Computed values

crystal	symmetry	theory	calculated electronic band gap [eV]
PtTl4	Im-3m	revTPSS	0.00